Computed values

GGA-PBEsol gives Si-site Al (Al_Si) (site 2 of 4) in TaW₄Ge₂Si₈ [I4/mmm, no. 139] (12.5% Al) a density of electronic states g(E) within roughly 0.4 eV on either side of the Fermi level of 0.243 states/eV per atom.

r²SCAN+D3(BJ)-ATM gives a neutral C interstitial (Cᵢ) in Ta₂W₃C₅ [P-6m2, no. 187] (40-atom cell) a density of electronic states g(E) within roughly 0.4 eV on either side of the Fermi level of 0.305 states/eV per atom.

WC gives Lu substituting for In in AuIn2 [Fm-3m] (1 in 16) a density of electronic states g(E) within roughly 0.4 eV on either side of the Fermi level of 0.355 states/eV per atom.

r²SCAN gives Al-site Ge (Ge_Al) in BaCuZnAl [R3m, no. 160] (1 in 8) a density of electronic states g(E) within roughly 0.4 eV on either side of the Fermi level of 0.517 states/eV per atom.

r²SCAN+SOC predicts that Ag-site Pt (Pt_Ag) in Au₂Ag [I4/mmm, no. 139] (1 in 9) (remark: doubtful) has a density of electronic states g(E) within roughly 0.4 eV on either side of the Fermi level of 0.249 states/eV per atom.

r²SCAN+SOC predicts that W₂Ga₂Al₇ [C2/m, no. 12] has a density of electronic states g(E) within roughly 0.4 eV on either side of the Fermi level of 0.332 states/eV per atom.

r²SCAN predicts that a neutral vacancy on the W sublattice (V_W) (site 2 of 2) in WIr₂Rh [Amm2, no. 38] (32-atom cell) has a density of electronic states g(E) within roughly 0.4 eV on either side of the Fermi level of 0.564 states/eV per atom.

TM predicts that La2PtAu3Al4 [P-4m2] has a density of electronic states g(E) within roughly 0.4 eV on either side of the Fermi level of 0.573 states/eV per atom.

r²SCAN predicts that Pt-site Pd (Pd_Pt) in FePtCu₂ [I-4m2, no. 119] (1 in 8) has a density of electronic states g(E) within roughly 0.4 eV on either side of the Fermi level of 0.565 states/eV per atom, a near-EF spin polarization of -56.34 %, a cell spin magnetic moment of 29.29 μB and a largest local spin magnetic moment μ_spin of 3.342 μB.

LDA gives Ti3VAl2C2 [P-3m1] a density of electronic states g(E) within roughly 0.4 eV on either side of the Fermi level of 0.466 states/eV per atom.

r²SCAN+SOC predicts that Ca₂LaCu₄Si₄ [Immm, no. 71] has a density of electronic states g(E) within roughly 0.4 eV on either side of the Fermi level of 0.413 states/eV per atom.

GFN1-xTB (tight binding) predicts that Se-site Cl (Cl_Se) in 2H-niobium diselenide [P6₃/mmc, no. 194] (1 in 16) (remark: doubtful: the cells may differ in a second way, such as a distortion that only some of them made, so their differences needn't come from the stated change) has a density of electronic states g(E) within roughly 0.4 eV on either side of the Fermi level of 1.016 states/eV per atom.

HSE12s gives A15 V3Ge [Pm-3n] a density of electronic states g(E) within roughly 0.4 eV on either side of the Fermi level of 0.896 states/eV per atom.

LDA gives neutral Au on the Rh site (Au_Rh) in RhAu₂Bi₄ [C2/m, no. 12] (28-atom cell) a density of electronic states g(E) within roughly 0.4 eV on either side of the Fermi level of 0.471 states/eV per atom.

HSE gives O-site Cl (Cl_O) in tetragonal CuRh₂O₄ (1 in 16) a density of electronic states g(E) within roughly 0.4 eV on either side of the Fermi level of 0.102 states/eV per atom, a near-EF spin polarization of -99.97 %, a cell spin magnetic moment of 3 μB and a largest local spin magnetic moment μ_spin of 0.694 μB.

r²SCAN predicts that Y₄Cd₄AlGa₃ [Imm2, no. 44] has a density of electronic states g(E) within roughly 0.4 eV on either side of the Fermi level of 0.509 states/eV per atom.

HSE12s gives Zr5Ta3C4 [Cm] a density of electronic states g(E) within roughly 0.4 eV on either side of the Fermi level of 0.466 states/eV per atom.

HSE predicts that ScCoSn₄ [Fmmm, no. 69] has a density of electronic states g(E) within roughly 0.4 eV on either side of the Fermi level of 0.373 states/eV per atom.

HSE predicts that Ru₂Co₃Cu₅ [P-6m2, no. 187] has a density of electronic states g(E) within roughly 0.4 eV on either side of the Fermi level of 0.419 states/eV per atom, a near-EF spin polarization of -34.39 % and a largest local spin magnetic moment μ_spin of 2.211 μB.

r²SCAN+rVV10 gives Mn-site Ti (Ti_Mn) in Ge₂MnSe₄ [R-3m, no. 166] (1 in 4) a density of electronic states g(E) within roughly 0.4 eV on either side of the Fermi level of 0.327 states/eV per atom, a near-EF spin polarization of 43.88 %, a cell spin magnetic moment of 10.99 μB and a largest local spin magnetic moment μ_spin of 3.960 μB.

HSE gives Al substituting for Co in HfCoSi [Pnma] (25% Al) a density of electronic states g(E) within roughly 0.4 eV on either side of the Fermi level of 0.265 states/eV per atom.

rev-vdW-DF2 predicts that B-site Ga (Ga_B) (site 1 of 3) in hP12-tungsten diboride (12.5% Ga) has a density of electronic states g(E) within roughly 0.4 eV on either side of the Fermi level of 0.377 states/eV per atom.

rev-vdW-DF2 gives Te substituting for Se (3-fold site) in Sb5Se8 [F-43m] (1 in 32) (remark: doubtful: the cells may differ in a second way, such as a distortion that only some of them made, so their differences needn't come from the stated change) a density of electronic states g(E) within roughly 0.4 eV on either side of the Fermi level of 0.239 states/eV per atom.

HSE gives MnFe2Si [Fm-3m] a density of electronic states g(E) within roughly 0.4 eV on either side of the Fermi level of 0.704 states/eV per atom, a near-EF spin polarization of -62.72 % and a largest local spin magnetic moment μ_spin of 3.411 μB.

MS-PBEl gives NiLi₆ [C2/m, no. 12] a density of electronic states g(E) within roughly 0.4 eV on either side of the Fermi level of 0.440 states/eV per atom.

r²SCAN-L gives Hf-site Zr (Zr_Hf) in Hf₂Cr₃Mn [R-3m, no. 166] (1 in 8) a density of electronic states g(E) within roughly 0.4 eV on either side of the Fermi level of 0.828 states/eV per atom.

HSE12 gives HfPt₄In [P2₁/m, no. 11] a density of electronic states g(E) within roughly 0.4 eV on either side of the Fermi level of 0.214 states/eV per atom.

vdW-DF2 predicts that neutral Nb on the Hf site (Nb_Hf) in HfZr₃NbN₅ [I4mm, no. 107] (50-atom cell) (remark: doubtful: the cells may differ in a second way, such as a distortion that only some of them made, so their differences needn't come from the stated change) has a density of electronic states g(E) within roughly 0.4 eV on either side of the Fermi level of 0.342 states/eV per atom.

HSEsol predicts that W substituting for Al (site 2 of 2) in D022 NbAl3 [I4/mmm] (1 in 27) has a density of electronic states g(E) within roughly 0.4 eV on either side of the Fermi level of 0.255 states/eV per atom.

GGA-PBEsol predicts that ScHfIr₂ [P4/mmm, no. 123] (remark: doubtful) has a density of electronic states g(E) within roughly 0.4 eV on either side of the Fermi level of 0.493 states/eV per atom.

r²SCAN predicts that Sc₂NO [R-3m, no. 166] has a density of electronic states g(E) within roughly 0.4 eV on either side of the Fermi level of 0.259 states/eV per atom.

LDA predicts that a neutral Al interstitial (Alᵢ) in Y₄AlCl₅ [P-1, no. 2] (30-atom cell) has a density of electronic states g(E) within roughly 0.4 eV on either side of the Fermi level of 0.448 states/eV per atom.